Simulation summary

When wurtzite ZnO with In replacing Zn at the 180° domain wall on (21-30) (an IDB* with a kink every 2½ cells, whose step moves those kinks, charge +1, one defect per 89 Å² of wall) is calculated with PBEsol on r²SCAN+rVV10 geometries (remark: not checked against measurements), the barrier for the same area of wall without the defect is 0.482 eV.

When Al substituting for Zr paired with an O vacancy at the 180° domain wall on (010) in polar orthorhombic (Pca2₁) ZrO2 (with the tetragonal pattern kept and the polar layers in register, charge +1, defect at (0, 0, 0) and (0.25, -0.25, -0.25) of the non-polar parent's cell, 3-fold O site, one defect per 54 Å² of wall, wall moving with oxygen staying in its cation tetrahedron) is calculated with LDA on r²SCAN+rVV10 geometries (remark: not checked against measurements; may be far too low, as this method favours a form midway through the step), the barrier for the same area of wall without the defect is 0.174 eV.